Calculated properties

r²SCAN predicts that BaPtZn3 in I4mm has a DOS near EF (about ±0.2 eV) of 0.474 states/eV per atom.
r2SCAN+rVV10 predicts that the (001) surface of MgScNi in Cmcm (9.4 Å film) has an electron work function of 3.58 eV.
HSE predicts that Mg3Ag4Al in R-3m has a DOS near EF (about ±0.4 eV) of 0.230 states/eV per atom.
GGA-PBEsol predicts that a (110) surface slab of Pd3Te (about 14 Å thick, with zirconium in place of the outermost palladium) (remark: doubtful: the cells may differ in a second way, such as a distortion that only some of them made, so their differences needn't come from the stated change) has an electron work function of 4.56 eV.
r²SCAN predicts that antimony incorporated on the phosphorus sublattice (site 3 of 4) in AlB3P4 in R3m, No. 160 (1-in-16 replacement) has a lattice parameter along the a axis of 3.296 angstrom, a c-axis length of 35.03 angstrom, a ⟨dNN⟩ at the dopant site of 2.281 angstrom and a change in average atomic volume of 0.294 %.
OFR2 gives an ultrathin sheet of MoSeTe in Pnnm, No. 58 (2 layers thick) a VBM depth below vacuum of 4.98 eV.
GGA-PBEsol gives nickel incorporated on the cobalt sublattice (next to 10 Co and 2 Nb) in Co5Nb in C2/c, No. 15 (1-in-30 replacement) a DOS near EF (about ±0.4 eV) of 1.239 states/eV per atom, a spin polarization near EF of -34.15 %, a M_tot per cell of 29.88 μ_B and a highest spin moment of any atom of 1.159 μ_B.
GGA-PBEsol gives gold incorporated on the cobalt sublattice in CoHfSi in Pnma, No. 62 (1-in-8 replacement) a substitution energy of 0.89 eV.
r²SCAN gives magnesium incorporated on the titanium sublattice (site 1 of 2) in AlCrTi4C2 in P-6m2, No. 187 (25% Mg doping) a DOS near EF (about ±0.4 eV) of 0.527 states/eV per atom, a spin polarization near EF of 1.14 %, a M_tot per cell of 2.845 μ_B and a highest spin moment of any atom of 3.548 μ_B.
MS-B86bl gives SnHgCu2S2Se2 in Fmm2, No. 42 (remark: doubtful: it includes the strain energy of another functional's geometry) a formation energy of -0.19 eV atom⁻¹.
rVV10 gives an ultrathin sheet of AgBrCl in P2_1/m, No. 11 (2 layers thick) a calculated electronic band gap of 0.00 eV.
GW (G₀W₀@r2SCAN) predicts that AlScSe2Te in Imm2, No. 44 has a calculated electronic band gap of 1.49 eV.
r²SCAN gives a neutral platinum vacancy (next to 1 Au and 11 Pt) in AuPt8 in I4/mmm, No. 139 (periodic cell with 27 atoms) a DOS near EF (about ±0.4 eV) of 1.372 states/eV per atom.
HISS predicts that ruthenium incorporated on the iron sublattice in Ir3FeLa2P4 in P-4m2, No. 115 (1-in-4 replacement) (remark: doubtful: the cell isn't fully relaxed) has a DOS near EF (about ±0.4 eV) of 0.275 states/eV per atom.
r²SCAN predicts that the (100) Cu4Co3 surface in I4mm, No. 107 (thickness t = 3.7 Å) has a DOS near EF (about ±0.2 eV) of 0.646 states/eV per atom and a highest spin moment of any atom of 2.105 μ_B.
HSE predicts that the (100) HfLa4As5 surface in I4, No. 79 (thickness t = 14.1 Å) has an electron work function of 3.24 eV.
BEEF-vdW predicts that the (11-20) LiKS surface in P6_3/mmc, No. 194 (thickness t = 4.2 Å) has an electron affinity χ of 2.15 eV.
DFT-LDA predicts that the (111) Ga3Y surface in Pm-3m, No. 221 (thickness t = 12.2 Å) has a DOS near EF (about ±0.2 eV) of 0.360 states/eV per atom.
GGA-PBEsol gives Ru2MnSc2Hf in I4/mmm, No. 139 a magnetic moment per atom of 0.37 μB per atom.
HSE predicts that the (100) Pt5W surface in Cmmm, No. 65 (thickness t = 5.8 Å) has a calculated electronic band gap of 0.00 eV.
HSE gives the (100) Zn2Hg2CdSe5 surface in I-4m2, No. 119 (thickness t = 4.2 Å) a calculated electronic band gap of 2.31 eV.
optB86b-vdW predicts that Ni2Cu7 in P-62m (remark: doubtful: it includes the strain energy of another functional's geometry) has a formation energy of 0.06 eV atom⁻¹.
SCAN+rVV10 gives a neutral calcium vacancy in GaAuCa2 in P4/mmm, No. 123 (32-atom cell, μi = μi(pure element)) (remark: doubtful: it includes the strain energy of another functional's geometry) a formation energy E_f of 1.70 eV.
TASK predicts that Mg2AgGaS4 in I-42m has an electron band mass of 0.30 m_e.
GGA-PBEsol predicts that the (100) D022 Ni3W surface (thickness t = 5.3 Å) has a DOS near EF (about ±0.2 eV) of 1.077 states/eV per atom.
r2SCAN+rVV10 gives the (100) AgRuSrP surface in P4/nmm, No. 129 (thickness t = 7.9 Å) an electron work function of 3.82 eV.
WC gives a neutral scandium vacancy (site 3 of 4) in TiHfSc4O10 in Cm, No. 8 (periodic cell with 48 atoms) a M_tot per cell of 3 μ_B and a highest spin moment of any atom of 0.665 μ_B.
GGA-PBEsol gives a neutral Au-on-Sc antisite in Mg3Sc2Au2Zn in P-4m2 (32-atom cell, from the pure elements) a formation energy E_f of 0.84 eV.
HSE predicts that the (001) AlPd8 surface in I4/mmm, No. 139 (thickness t = 5.8 Å) has a calculated electronic band gap of 0.00 eV.
GGA-PBEsol gives the (100) SnIn2Ti5 surface in I4/mmm, No. 139 (thickness t = 8.3 Å) a surface formation energy of 1.59 J/m2.
r²SCAN gives hydrogen incorporated on the oxygen sublattice in wurtzite beryllia in P6_3mc, No. 186 (1-in-36 replacement) a substitution energy of 9.47 eV.
WC predicts that the (11-20) AuMn2N surface in R-3m, No. 166 (thickness t = 5.7 Å) (remark: doubtful: it includes the strain energy of another functional's geometry) has a surface formation energy of 2.01 J/m2.